{"compound": "Al8Fe3La4Ni4Ru", "space_group": "I-42m, No. 121", "method": "SevenNet-l3i5 (machine-learned potential)", "remark": "doubtful: the cell and its end members may not have kept one structure", "excess enthalpy over a mechanical mixture of P4/nmm LaNiRuAl2 and P4/nmm LaNiFeAl2 [meV/atom]": 8.160}
{"compound": "La2Ni2FeRuAl4", "space_group": "P-4m2", "method": "SevenNet-l3i5 (machine-learned potential)", "excess enthalpy over a mechanical mixture of P4/nmm LaNiRuAl2 and P4/nmm LaNiFeAl2 [meV/atom]": 13.85}